| Formula | Symmetry | Theory | Result |
|---|---|---|---|
| Ag2Nb4O11 | #161 | r2SCAN | Ag 4d orbital occupancy per atom 9.9; VBM-referenced center of mass of the occupied Ag 4d partial DOS -1.08 eV; Nb 4d orbital occupancy per atom 2.5; VBM-referenced center of mass of the occupied Nb 4d partial DOS -4.27 eV; O 2p orbital occupancy per atom 4.9; VBM-referenced center of mass of the occupied O 2p partial DOS -2.93 eV |
| K2NaSnAs2 | #72 | r2SCAN+rVV10 | imaginary part of the interband dielectric function at 3 eV 5.4; imaginary part of the interband dielectric function at 5 eV 8.1 |
| BrF | P212121 | r2SCAN+rVV10 | electron effective mass for density of states calculations 5.5 mₑ; conduction band effective density of states Nc at room temperature 3.2e+20 per cm³; energy difference between the first and second conduction bands 0.00 eV; mh 6.2 mₑ; mdh* 8.0 mₑ; effective DOS Nv (T = 300 K) 5.7e+20 per cm³ |
| Cu(HSeO3)2·2H2O | #14 | r2SCAN+rVV10 | bulk modulus B0 32 GPa |
| Mg4Pd3As | R-3m | r2SCAN | formation energy per atom -0.61 eV/atom |
| Rh4IrPt3 | #12 | r2SCAN | imaginary part of the interband dielectric function at 3 eV 14; imaginary part of the interband dielectric function at 5 eV 4.0 |
| Ti3Ir2CuGaAl2 | #38 | r2SCAN | Ti 3d contribution to N(EF) in states per eV per Ti atom 0.53; Ir 5d contribution to N(EF) in states per eV per Ir atom 0.19; Cu 3d contribution to N(EF) in states per eV per Cu atom 0.067; Ga 4s contribution to N(EF) in states per eV per Ga atom 0.042; Ga 4p contribution to N(EF) in states per eV per Ga atom 0.081; Al 3p contribution to N(EF) in states per eV per Al atom 0.072 |
| AgSn2GeAs4 | #121 | r2SCAN+rVV10 | atomic volume 26.9 Å^3/atom |
| LaPd3Ga9 | C2/m | r2SCAN | avg. Bader vol. (La) 21.5 Å^3; avg. Bader vol. (Pd) 18.2 Å^3; avg. Bader vol. (Ga) 16.2 Å^3 |
| WCo3 | #221 | r2SCAN | wavelength at the reflectance minimum 400 nm; reflectance at the dip minimum 63 % |
| Zr2GeSiSe2 | #115 | r2SCAN | avg. Bader vol. (Zr) 13.7 Å^3; avg. Bader vol. (Ge) 19.3 Å^3; avg. Bader vol. (Si) 18.3 Å^3; avg. Bader vol. (Se) 24.4 Å^3 |
| Zr3Co3Ga | Cmcm | r2SCAN | atomic volume 15.8 Å^3/atom |
| C14H10BrN3 | #9 | HSE06 | calculated Eg (direct) 3.00 eV; calculated Eg^SOC 2.80 eV |
| K3Ra2AmO6 | #12 | HSE06 | calculated bandgap energy 2.57 eV |
| Tb3ONSe2 | #12 | r2SCAN | N NQCC (absolute value) 0.858 MHz; highest-frequency N NQR line 0.679 MHz |
| CrU2N3 | #71 | r2SCAN | Cr-site μ_spin magnitude (incl. SOC) 1.89 μ_B; U-site μ_spin magnitude (incl. SOC) 1.24 μ_B |